r2SCAN meta-GGA run on wurtzite BeO [P6₃mc], interstitial titanium atom, in the lowest form on its migration path (remark: not checked against measurements) finished: defect relaxation volume in charge state +2 at EF = E_VBM = 19.5 Å^3, defect relaxation volume in charge state +2 at EF = E_CBM = 35.3 Å^3
r2SCAN meta-GGA run on beta-SiC, boron atom occupying a carbon lattice site neighboring a phosphorus atom occupying a silicon lattice site, 3C polytype, charge 0, C3v symmetry, atom: the defect's P, with 3 C and 1 B as neighbours finished: highest local vibrational mode (LVM) frequency with only this atom allowed to move = 528 cm-1, second-highest vibrational wavenumber from the single-atom partial Hessian (all other atoms frozen) = 490 cm-1, ν̃_E (softest axis, all other atoms fixed) = 490 cm-1
HSE06 hybrid DFT run on cubic ordered Mg₀.₇₅Cd₀.₂₅Te [P4̄3m], gallium atom occupying a cadmium lattice site, an ordered alloy (remark: a charge may not be stable; this method missed its lab check on levels) finished: full width at half maximum of the emission band at 300 K for hole capture at charge 0 = 0.38 eV
ωB97M-V//r2SCAN+rVV10 run on amorphous form of HfF₄, ligand transfer F* + B(CH3)3 → CH3* + BF(CH3)2, which hands CH3 to a top Hf atom (originally bonded to 6 F), 1.39 nm² cell (remark: r2SCAN+rVV10 missed its lab check on barriers; a lower path may exist; one site of one small amorphous model) finished: intrinsic activation energy (relative to the adsorbed reactant) = 0.58 eV, apparent activation barrier relative to the separated reactants = 0.16 eV, reverse barrier from the adsorbed products = 0.15 eV, maximum energy climb along the path through desorption, from any state to a later one = 1.12 eV
HSE06 hybrid DFT run on ordered Hf₀.₅Zr₀.₅O₂ [Pc], nitrogen atom occupying an oxygen lattice site neighboring a scandium atom occupying a hafnium lattice site, polar orthorhombic phase, Hf and Zr in alternate (001) planes, charge +1, spin 1/2, on the O site with 2 Hf and 1 Zr at a mean 2.11 Å, about C1 symmetry, nucleus: Sc with 6 O at 2.00 to 2.27 Å and 1 N at 2.08 Å, part of the defect, 2.08 Å from the atom with the most spin (remark: transition-metal guests' couplings missed their lab check) finished: smallest-magnitude principal value of the ⁴⁵Sc hyperfine tensor = -2.33 MHz, intermediate-magnitude principal value of the ⁴⁵Sc hyperfine tensor = -10.9 MHz, largest-magnitude principal value of the ⁴⁵Sc hyperfine tensor = -12.8 MHz, core-polarisation contribution to A_iso(⁴⁵Sc) = 0.43 MHz
r2SCAN+rVV10 run on wurtzite Al₀.₈₆Sc₀.₁₄N(0001) sandwiched between short-circuited Mo-terminated MoN(0001) electrodes, 8 cation planes thick, ordered alloy with zigzag chains of the rarer cation, NiAs-type MoN strained to fit the film, abrupt single-domain model, planes counted from the interface that the polarization points away from (remark: not checked against measurements) finished: cation–anion polar displacement along the film normal in cation plane 7 = 0.57 Å, cation–anion polar displacement along the film normal in cation plane 8 = 0.61 Å
r2SCAN+rVV10 run on hydroxylated α-Al₂O₃(0001) slab bearing 15.3 bridging OH per square nanometer of surface, band of the Al-O stretch of OH bonded to two Al (one mode per cell) at the reacting site after the step O-SiMe3* + AlMe3 → O-AlMe2* + SiMe4 (earlier: SiMe3(NMe2) binds at O-H and loses NMe2 as HNMe2), 1.4 nm² cell (remark: not checked against measurements; the product may have lower forms; less sure, as it couples to atoms that were held) finished: absolute IR intensity A per cell (E-field perpendicular to the surface) = 24 km/mol
r2SCAN molecular dynamics run on diamond(100)-(2×1), with one H on each dimer atom, recoil ejection of H from the surface, kick along the outward normal to the H atom, which has 1 H-C bond to the surface and is outermost, 1.01 nm² cell at 0 K (remark: this method missed its lab check on differences between elements' cohesive energies) finished: minimum recoil kinetic energy needed to escape the surface = 4.78 eV, ratio of the recoil energy threshold to the removal energy with atoms held fixed = 1.04
rev-vdW-DF2 run on elementary step Pt(CH₂CHCH₂)₂* → Pt(CH₂CHCH₂)(CH₂CHCH)* + H* on the Pt-precovered (17.7 per nm²) Si-terminated PtSi(011) surface, axes b < a < c, 1.58 nm² cell (remark: this method missed its lab check on clean surfaces' barriers; DFT didn't follow the whole path) finished: saddle-point energy with respect to the gaseous reactant = -2.04 eV
RPBE on r2SCAN geometries run on tetragonal N3 Ta4 [I4/mmm], gallium hopping between interstitial positions, vacancy-ordered rock-salt structure (remark: not checked against measurements; a lower path may be missing) finished: in-plane migration barrier, (001) plane = 4.23 eV, upper bound on the migration barrier for three-dimensional diffusion = 4.62 eV, highest saddle-point energy along the Ga diffusion path relative to bulk Ga = 8.78 eV
r2SCAN+rVV10 run on clean Ge(100)-p(2×2) surface with asymmetric dimers, surface Ge atom (bonded to 3 Ge, and to C of the adsorbate; 0.4 Å below the adsorbate-free surface's top heavy atom; one of 2 alike) beside intact adsorbed benzene, coverage 0.78 per nm² finished: smallest bonded Ge–Ge distance = 2.47 Å, longest Ge–Ge bond length = 2.49 Å, substrate–adsorbate bond distance d(Ge–C) = 2.08 Å
HSE06 hybrid DFT run on an N vacancy with added O near the interface of Si3N4 on the polar faces of Al0.25Ga0.75N, 1.4 Å into the amorphous Si3N4 from interface 2, the N face, (000-1), of Al0.25Ga0.75N against Si3N4 (remark: one site in one model; not checked against measurements) finished: energy change upon passivation, with atoms supplied by or released as O₂ molecules and the Fermi energy at the center of the Al₀.₂₅Ga₀.₇₅N bandgap (negative when exothermic) = -4.81 eV, passivation reaction energy (negative if exothermic) from H2O, releasing H2 (Fermi level at mid-gap of Al0.25Ga0.75N) = -2.20 eV
RPBE//rev-vdW-DF2 run on AlBrCl–Cl bond-breaking step AlBrCl₂* → AlBrCl* + Cl* on Al-terminated D023-ZrAl₃(110) (remark: this method puts whole depositions too far uphill) finished: ΔE_rxn (species adsorbed separately) = -0.12 eV
harmonic transition-state theory on RPBE//rev-vdW-DF2 run on reaction Ni(dmap)2* → Ni(CH3N(CH3)CH2C(CH3)O)(dmap)* + H* on Ni/Si-terminated NiSi(111) precovered with 2.6 N(CH3)2 per nm², 1.54 nm² cell, dmap: 1-dimethylamino-2-propoxide (remark: the layer rearranges into a higher form than its reference, and a lower one may exist; a lower path, on which other bonds change too, may exist; any barrier to entering the layer is left out; may be too fast, as any rise to the separated fragments isn't counted) finished: log10(reaction probability per collision from the gas) at 300 °C, site blocking by the layer ignored = -29.9
r2SCAN+rVV10//rev-vdW-DF2 run on adsorbed CHCNH → adsorbed CHCN + adsorbed H on θ-CuAl₂(101) with Al/Cu termination (remark: not checked against measurements) finished: ΔE_rxn (species adsorbed separately) = -0.26 eV
HSE06 on r2SCAN geometries run on In-Ga-Zn oxide (amorphous, 5:1:3 metal atomic ratio), O atom (bonded to 1 In, 1 Ga and 1 Zn; to 2 In, 1 Ga and 1 Zn without the defect; 2.83 Å from the defect) at interstitial H (charge -1; as a hydroxyl; nearest metals Zn at 2.3 Å, In at 2.6 Å, Ga at 2.8 Å, In at 2.9 Å and Zn at 3.0 Å) (remark: such values missed their lab check; a learned potential made the glass; it may ionize in a larger cell; metals trap two of the electrons, and in HSE06 such forms are almost never as stable as charge +1) finished: ¹⁷O quadrupolar coupling constant C_Q = 5.45 MHz
DD-r2SCAN run on monoclinic HfO2 [P21/c], In on Hf's site next to interstitial H, net spin 1 μB at charge -1 and 0 μB at charge -2, in a metastable form at charge -1 (remark: one charge is never the lowest (negative U); the pair isn't bound at some charges; such values missed their lab check) finished: lattice relaxation energy in charge state -1, starting from the relaxed structure of charge state -2 = 1.77 eV, Huang-Rhys parameter for charge state -1, from the relaxed geometry of charge state -2 = 53, effective phonon frequency ħΩ for charge state -1 in the -1/-2 configuration coordinate diagram = 30 meV, lattice relaxation energy in charge state -2, starting from the relaxed structure of charge state -1 = 2.26 eV, Huang-Rhys parameter for charge state -2, from the relaxed geometry of charge state -1 = 55, effective phonon frequency ħΩ for charge state -2 in the -1/-2 configuration coordinate diagram = 39 meV
r2SCAN meta-GGA run on Mo diffusion in bulk Ir (remark: this method missed its lab check) finished: excess energy of Mo on a substitutional site over the most favorable Mo configuration there = 0.00 eV, excess energy of the Mo_Ir–V_Ir defect complex over the most favorable Mo state there = 1.59 eV
GGA-PBEsol run on α-quartz SiO₂(0001) covered with geminal silanols at a density of 9.7 nm⁻², band of the symmetric Si-O stretch of OH bonded to Si (2 modes per cell) at the reacting site before the step O-H* + HfCl4 → O-HfCl3* + HCl, 1.4 nm² cell finished: mean bond distance of the stretching bonds = 1.644 Å
r2SCAN + defect scattering theory run on Al2Ti [Cmmm], rearranged defect that began as C on Al's site, begun on the 2b Al site, with the a axis shorter than b (remark: not checked against measurements; a host atom left its site as it relaxed) finished: direction-averaged residual resistivity per atomic percent in the dilute limit = 67.8 μΩ cm per at.%, dρ_0,a/dc (c → 0) = 45.2 μΩ cm per at.%, dilute-limit defect resistivity per at.% for current along b = 68.4 μΩ cm per at.%, c-axis residual resistivity per atomic percent in the dilute limit = 89.8 μΩ cm per at.%
r2SCAN meta-GGA run on amorphous In-Ga oxide (In:Ga = 1:1), O atom (bonded to 2 In and 1 Ga; 3.34 Å from the defect) at an O vacancy with one H 3.7 Å away (charge -1; as H on metal; the missing O was bonded to 1 In and 2 Ga; the metals nearest to the vacant site are In at 1.5 Å, In at 2.0 Å, In at 2.4 Å, In at 3.3 Å and Ga at 3.3 Å) (remark: such values missed their lab check; a learned potential made the glass; it may ionize in a larger cell; metals trap two of the electrons, and in HSE06 such forms are almost never as stable as charge +1) finished: ¹⁷O quadrupolar coupling constant C_Q = 5.08 MHz, asymmetry parameter of the nuclear quadrupole interaction = 0.28
ωB97X-D3(BJ) run on an intermediate of the gas-phase protolysis Ta(OH)3Cl2 + H2O → Ta(OH)4Cl + HCl, singlet, whose only reacting bonds are the old H-O and the new Ta-O, off the path finished: molar entropy at 298 K and 1 bar referenced to the isolated reactants = -149.1 J/(mol K), Hirshfeld group charge Q of the atoms originating from the first reactant = -0.12 e
HSE06 on r2SCAN geometries run on LiF [Fm-3m], cleavage on the (210) plane, cut between atomic planes 0.89 Å apart, with Li and F outermost on both sides (remark: not checked against measurements) finished: ideal work of separation to form two surfaces relaxed with (1×1) periodicity = 1.14 J m⁻²
optB86b-vdW on r2SCAN geometries run on cubic Hf1 N1 [Fm3̄m], vacancy-assisted cadmium migration, on N's site, paired with a vacancy of N (remark: not checked against measurements; activation energies built on it missed their lab check) finished: activation energy for migration in three dimensions = 3.23 eV, E_saddle,max (solute hops) − E_min (solute–vacancy pair) = 2.84 eV